Simulation summary

According to r²SCAN+U, Fe6OF11 (P1) has a magnetic moment at the O site of 0.23 μB.